Simulation summary

grain boundary diffusion of Zr along the Σ5 (310)[001] symmetric tilt grain boundary in fcc Rh by RPBE (remark: the same calculation in r2SCAN missed its lab check; may depend on the cell's width) -> segregation energy from the energetically most favorable site in bulk rhodium (negative if exothermic) -0.80 eV
Ru diffusion along the coincidence interface of Rh(111) with Ti-terminated TiN(111), matched at 16:13 surface cells, rotated by 13.9°, TiN strained by -0.4% and -0.4% by DFT (r2SCAN) (remark: this method missed its lab check; an idealized interface; metastable, as the host can rebuild around the defect; not relaxed in its magnetic state) -> segregation energy from the energetically most favorable site in bulk rhodium (negative if exothermic) 0.10 eV
Y diffusion along the coincidence interface of Rh(111) with Al-terminated α-Al2O3(0001), matched at 3:1 surface cells, rotated by 30°, Al2O3 strained by -2.2% and -2.2% by RPBE (remark: the same calculation in r2SCAN missed its lab check; an idealized interface; the cell's two interfaces act on each other across the thin layer) -> segregation energy from the energetically most favorable site in bulk rhodium (negative if exothermic) -2.05 eV